{"compound": "scandium zirconium antimonide (Sc3ZrSb2)", "space_group": "I4/mmm", "method": "PBEsol", "theoretical density [g/cc]": 5.83, "D(EF) [per eV per atom]": 0.92}
{"compound": "strontium calcium silicide (SrCaSi)", "space_group": "Pnma", "method": "r2SCAN", "high-frequency dielectric constant ε∞ (r2SCAN)": 12.18}
{"compound": "Rb-Li-Cd-Bi compound RbLiCd2Bi2", "space_group": "P-3m1", "method": "r2SCAN", "heat of formation [eV/atom]": -0.39}
{"compound": "Mg2ZnBN3", "space_group": "R3m", "method": "r2SCAN+rVV10", "heat of formation [eV/atom]": -0.88}
{"compound": "lead indium telluride (PbIn2Te4)", "space_group": "R-3m", "method": "r2SCAN+rVV10", "heat of formation [eV/atom]": -0.39}
{"compound": "Nd4ON3", "space_group": "Pm-3m", "method": "a learned potential, at 300 K with vibrations, on a structure that the potential relaxed and DFT didn't", "finite-temperature volume V at 300 K (MLIP, vibrations included) [Å^3/atom]": 16.32}
{"compound": "Hg3Te2S", "space_group": "Imm2", "system": "temperature: 300, doping: 20", "method": "a constant relaxation time in r2SCAN with spin-orbit coupling", "n-type Seebeck coefficient S (CRTA, n = 10²⁰ cm⁻³, T = 300 K) [μV/K]": -24, "thermopower at 300 K for hole doping of 10²⁰ cm⁻³ within the constant scattering time approximation [μV/K]": 87}
{"compound": "ZnPO3I", "space_group": "P21", "method": "HSE06", "calculated bandgap [eV]": 4.45}
{"compound": "LiNbO3-type MgTiO3", "method": "r2SCAN", "max. principal κL (300 K, BTE, r2SCAN) [W/m-K]": 12.74, "Λ at κ_cum/κL = 0.5 (r2SCAN phonon BTE, 300 K) [nm]": 31.2, "r2SCAN-BTE orientationally averaged lattice thermal conductivity at 300 K in the isotopically pure limit [W/m-K]": 12.72, "four-phonon scattering rate of heat-carrying phonons normalized to their total rate at 300 K (Boltzmann equation, r2SCAN functional) [%]": 4}
{"compound": "thallium lanthanum oxide (TlLaO2)", "space_group": "R-3m", "method": "r2SCAN", "cell volume per atom [Å^3/atom]": 19.3}
{"compound": "neodymium titanium oxide (Nd4Ti7O20)", "space_group": "P2/c", "method": "r2SCAN", "cell volume per atom [Å^3/atom]": 13.0}
{"compound": "GaHf2SbTe2", "space_group": "P-4m2", "method": "r2SCAN", "phonon-limited resistivity at 300 K along the most conductive direction (r2SCAN) [micro-ohm cm]": 32.51, "maximum-to-minimum directional resistivity ratio from the r²SCAN functional": 3.3, "ρph(77 K) from Ziman's formula with r2SCAN [micro-ohm cm]": 7.35, "r2SCAN phonon-limited TCR at 300 K [% per K]": 0.354, "electron transport lifetime τtr at 300 K (Drude model, r2SCAN) [fs]": 40.2, "unscreened plasma frequency ωp from the r²SCAN functional [eV]": 1.70}